First-principles data

Ni2SiO4 in Fd-3m, No. 227, temperature: 300, grain: 20; r2SCAN+U; share of the heat-carrying phonons' scattering that is by four-phonon collisions at 300 K by the Boltzmann equation in r2SCAN+U 3.0 %; free path beyond which half of the heat is carried at 300 K by the Boltzmann equation in r2SCAN+U 122.3 nm
Pa4Cu2O11 in C2221, No. 20; r2SCAN+U; bulk modulus 134 GPa
CH2B3N3 in Pmm2, No. 25; a fit to the RPA's screening (on r2SCAN's bands); inverse range of the screening 1.40 Å⁻¹
Li5Au5Sb in P3m1; r2SCAN+rVV10; density 10.52 g/cm³; energy above competing phases 42 meV/atom; cohesive energy 3.18 eV/atom; states at Fermi level 0.22 per eV per atom
Pd3Ca6SrO12 in P2/c, No. 13; r2SCAN with the gap of HSE06, with independent particles; film's extinction coefficient k at 193 nm 1.06; film's refractive index n at 193 nm 2.31
AlRu4TaTiSi in P4/mmm, No. 123, temperature: 300; DFT (r2SCAN) (remark: without scattering by electrons); lattice thermal conductivity in its best direction at 300 K by the Boltzmann equation in r2SCAN 16.84 W/(m K); mean lattice thermal conductivity with one isotope of each element at 300 K by the Boltzmann equation in r2SCAN 18.93 W/(m K); lattice thermal conductivity along a at 300 K by the Boltzmann equation in r2SCAN 16.75 W/(m K); lattice thermal conductivity along b at 300 K by the Boltzmann equation in r2SCAN 16.75 W/(m K); lattice thermal conductivity along c at 300 K by the Boltzmann equation in r2SCAN 16.84 W/(m K)
GaHfSb in P4/nmm, No. 129; hybrid DFT (HSE06); theoretical band gap 0.00 eV
ZrNb2Te6 in P-31m; r2SCAN+D4; shear modulus 21 GPa; Young's modulus 49 GPa